First-principles data

Compound; Space group; Case; Theory; Remark; Result; experimental value
Ta2HfSi6; #21; -; PBEsol; -; bulk resistivity at room temperature 15.0 μΩ-cm; -
HfZn2Ga; #22; -; r2SCAN; doubtful: the cell and its end members may not have kept one structure; ΔE_mix vs. I4/mmm HfGa3 and I4/mmm HfZn3 86.48 meV per atom; -
lead sesquioxide (Pb2O3); #14; under 8 GPa pressure; r2SCAN; -; "cell parameter a 7.400 Å; lattice constant b 5.558 Å; c 7.645 Å; density 10.63 g/cm^3; mean nearest-neighbour distance 2.155 Å; shortest Pb–X distance (X in the first shell) 2.085 Å"; Pb2O3 (monoclinic, P21/c) at ambient pressure: density 10.05 g/cm³
TaNbCo4Al6; #139; (100) biaxial strain, ε = +1%; r2SCAN+SOC; -; "DOS near E_F (about ±0.4 eV) 0.491 states/eV per atom; energy difference ΔE with respect to the unstrained lattice 2.514 meV per atom; average in-plane stress (σ_xx + σ_yy)/2 (tensile > 0) 3.088 GPa"; -
Zr3SiO; #63; -; HSE12; -; DOS near E_F (about ±0.2 eV) 0.228 states/eV per atom; -
Ba3Mg2CdO6; C2; -; optPBE-vdW; -; enthalpy of formation -2.57 eV per atom; -
CaSnTe2; #123; -; LDA; -; calculated E_g^dir 0.238 eV; -
Ca4Zn2Ni3Ru; #8; -; HISS; -; volume 19.4 Å^3/atom; -
Hf2Mo2C3; #139; -; r2SCAN; -; "ρ_ph(300 K) in the ab plane 53.11 μΩ-cm; phonon-limited electrical resistivity ρ_c at 300 K 24.15 μΩ-cm; e-ph coupling constant 0.761; mean free path of electrons at 300 K 3.601 nm"; -
Ta3InC; #63; -; r2SCAN+SOC; doubtful: it includes the strain energy of another functional's geometry; enthalpy of formation -0.34 eV per atom; -
CaSnP2; #122; -; PBEsol; doubtful; static dielectric constant 18.5; -
La2S2Te; #71; -; PBEsol; -; volume 34.8 Å^3/atom; -